First-principles data

When the silver vacancy in trigonal ScAgP₂S₆ (space group P3̄1c, No. 163) is calculated with r²SCAN+rVV10 with HSE06 band edges (remark: further charges may be stable), the unpaired electrons (charge 0) is 1 and the unpaired electrons (charge -1) is 0.00.
When a (101̄4) slab of rhombohedral AlHf₂N (space group R3̄m, No. 166) (terminated by Hf over AlN) is calculated with DFT-r2SCAN, the work function is 3.85 eV.
When a tellurium atom occupying an iodine lattice site in monoclinic ReI₃ (space group P2₁/m, No. 11) (4f site at (0.15, 0.59, 0.98)) is calculated with r²SCAN+rVV10 with HSE06 band edges, the transition level above valence band (+1/0) is 0.11 eV, the transition level below conduction band (+1/0) is 1.22 eV, the transition level above valence band (0/-1) is 1.01 eV and the transition level below conduction band (0/-1) is 0.32 eV.
We ran DFT-r2SCAN on a defect pair of the tungsten vacancy and a tantalum atom occupying a tungsten lattice site in 2H-WSe₂ (remark: Ta_W–v_W(-3) may not be converged) and found that its transition level above valence band (-2/-3) is 1.06 eV.
When palladium at a substitutional site in Si-I (defect formation energy minimized over growth conditions) is calculated with r²SCAN with HSE06 band edges (remark: further charges may be stable), the formation energy with Fermi level at valence band top (charge 0) is 2.01 eV, the formation energy with Fermi level at valence band top (charge -1) is 3.06 eV and the formation energy with Fermi level at valence band top (charge -2) is 4.48 eV.
We ran DFT-r2SCAN on a (011) slab of orthorhombic Pt₃Nb₂ (space group Immm, No. 71) (terminated by half a layer of Pt over Pt and Nb) and found that its outer atoms move out from slab middle (Pt) is -0.27 Å.
We ran DFT-HSE06 on a (112̄0) slab of trigonal ZnLa₆Ge₂S₁₄ (space group P3, No. 143) (terminated by La over LaS, from the bulk band edges) and found that its ionization potential is 4.83 eV.
We ran DFT-HSE06 on a statistically disordered mixed crystal of MgₓZn₁₋ₓWO₄ (x = 0.75) (space group P2/c, No. 13) and found that its gaps to the conduction edge at other points (near k = (0.26, 0.36, −0.25)) is 4.96 eV, its gaps to the conduction edge at other points (Γ) is 5.02 eV, its gaps to the conduction edge at other points (near k = (0.4, 0.29, 0.11)) is 5.04 eV, its gaps to the conduction edge at other points (near k = (0.24, 0.5, 0.39)) is 5.09 eV and its gaps to the conduction edge at other points (near k = (0.01, 0.17, 0.28)) is 5.15 eV.
When a (001) slab of tetragonal Al₂Co₃Si (space group P4/mmm, No. 123) (terminated by half a layer of Si over Co) is calculated with DFT-r2SCAN, the work function is 4.68 eV.
We ran r²SCAN+rVV10 on a (100) slab of orthorhombic AsPO₄ (space group Pnma, No. 62) (terminated by O (out of PO) over P (out of PO) and 2 O, from the bulk band edges) and found that its electron affinity is 4.23 eV.
When hexagonal ZrSe₂ (space group P6̄m2, No. 187) (layer: kind 3 of 3) is calculated with r²SCAN+rVV10, the calculated layer band gap is 0.83 eV and the calculated layer least direct gap is 1.43 eV.
When a (101̄1) slab of 51R-SiC (space group R3m, No. 160) (terminated by SiC over SiC, SiC, SiC and Si₉C₉, from the bulk band edges) is calculated with DFT-r2SCAN, the electron affinity is 3.57 eV. As measured, SiC (4H, P63mc) has an electron affinity of 3.1 eV.
When an aluminum-on-calcium antisite in monoclinic Al₂CaO₄ (space group P2₁/c, No. 14) (Wyckoff position 4e (0.0, 0.21, 0.13), at the chemical potential limit most favorable to the defect) is calculated with r²SCAN with HSE06 band edges, the formation energy with Fermi level in mid gap is 1.01 eV.
We ran r²SCAN+U on the (010) surface of BaPr2NiO5 (space group Immm) (ending in 2 O over BaPr2NiO) (remark: 4f levels left out) and found that its tensile surface stress averaged over directions is 1.2 N/m.
When N on O's site in BaGe2O5 (space group Cmce) (site 8f at 0 0.17 0.4, in the growth that favours it most) is calculated with r²SCAN with HSE06 band edges, the formation energy with Fermi level in mid gap is 2.80 eV.
When S on O's site in As2O5 (space group P41212) (site 8b at 0.02 0.76 0.67) is calculated with r²SCAN with HSE06 band edges, the transition level above valence band (+1/0) is 1.28 eV and the transition level below conduction band (+1/0) is 2.41 eV.
When interstitial S in BiInS3 (space group Pnma) is calculated with r²SCAN+rVV10 with HSE06 band edges (remark: further charges may be stable), the zero phonon line (electron capture at charge +4) is 1.22 eV, the relaxation energy (electron capture at charge +4) is 0.69 eV, the mean phonon energy (electron capture at charge +4) is 24 meV, the lower bound on the Huang Rhys factor (electron capture at charge +4) is 28.4, the classical barrier to nonradiative capture (electron capture at charge +4) is 0.10 eV and the emission peak if radiative (electron capture at charge +4) is 0.52 eV.
We ran DFT-r2SCAN on interstitial helium (Heᵢ) diffusion in α-quartz GeO₂ (space group P3₁21, No. 152) (neutral) and found that its migration barrier (along [0 0 1]) is 0.16 eV and its upper bound on the migration barrier (in all three dimensions) is 0.80 eV.
We ran DFT-HSE06 on a (001) slab of orthorhombic ordered Cd₀.₂₅Zn₀.₇₅Se (space group Amm2, No. 38) (terminated by half a layer of Zn over 2 Se, from the bulk band edges) and found that its ionization potential is 5.80 eV.
When a (010) slab of orthorhombic ZrBiAgS₄ (space group Imma, No. 74) (terminated by half a layer of Bi over S, from the bulk band edges) is calculated with DFT-r2SCAN, the ionization potential is 5.08 eV.
When the (100) surface of Ti2MoSn (space group P4/mmm) (ending in half a plane of Ti over MoSn) is calculated with DFT-r2SCAN, the surface energy is 2.12 J/m².
We ran r²SCAN+rVV10 with HSE06 band edges on a lithium atom occupying a cadmium lattice site in orthorhombic ordered Hg₀.₂₅Cd₀.₇₅Se (space group Pmn2₁, No. 31) (at (0, 0.83, 0.5) on Wyckoff site 2a, growth optimized to form this defect) and found that its formation energy with Fermi level at valence band top (charge +1) is 1.21 eV, its formation energy with Fermi level at valence band top (charge 0) is 0.91 eV and its formation energy with Fermi level at valence band top (charge -1) is 0.96 eV.
We ran DFT-HSE06 on the (101) surface of K3Zn2F7 (space group I4/mmm) (ending in half a plane of F over ZnF, F and K, from the bulk band edges) and found that its electron affinity is 1.26 eV.
We ran r²SCAN with HSE06 band edges on the sulfur vacancy in orthorhombic Cu₄Bi₄S₉ (space group Pnma, No. 62) (Wyck. 4c, x/a = 0.19, y/b = 0.25, z/c = 0.25) (remark: further charges may be stable) and found that its transition level above valence band (0/-2) is 1.08 eV and its transition level below conduction band (0/-2) is 0.46 eV.